| formula | space group | case | functional | remark | result |
|---|---|---|---|---|---|
| TiF2Br2 | Cmmm | +2% biaxial strain in the (010) plane | PET-OMAD-S+D3(BJ) (machine-learned potential) | - | energy relative to the unstrained cell 8.676 meV/atom; mean in-plane stress, positive in tension 2.828 GPa |
| CdHgSeTe | P3m1, #156 | +6.75% shear deformation between [0001] and [11-20] | r2SCAN | - | energy relative to the unstrained cell 5.094 meV/atom; shear stress 0.743 GPa |
| Co3Pt2Cu3 | P4mm, #99 | -1% (001) biaxial strain | SevenNet-l3i5 (machine-learned potential) | - | energy relative to the unstrained cell 1.747 meV/atom; mean in-plane stress, positive in tension -2.271 GPa |
| columbite TiO2 | - | +0.5% [001] uniaxial strain | Buckingham (force field) | - | energy relative to the unstrained cell 0.213 meV/atom; uniaxial stress, positive in tension 1.369 GPa |
| Ga2AsBr | R3m, #160 | +1% (0001) biaxial strain, out-of-plane dimension fixed | rev-vdW-DF2 | - | energy relative to the unstrained cell 1.178 meV/atom; mean in-plane stress, positive in tension 0.803 GPa |
| CO2 | Ima2 | -2% biaxial strain in the (010) plane | PBE+D3(BJ) | - | energy relative to the unstrained cell 7.389 meV/atom; mean in-plane stress, positive in tension -6.518 GPa |
| Al5P3As2 | I-4m2, #119 | -2.25% (110) biaxial strain | PET-OMat-S+D3(BJ) (machine-learned potential) | - | energy relative to the unstrained cell 8.192 meV/atom; mean in-plane stress, positive in tension -2.813 GPa |
| orthorhombic NiSi | Pnma, #62 | +2.25% shear deformation between [100] and [010] | GFN1-xTB (tight binding) | doubtful: it relaxed to a cell whose proportions differ from the given one's by over 8% | energy relative to the unstrained cell 0.763 meV/atom; shear stress 0.829 GPa |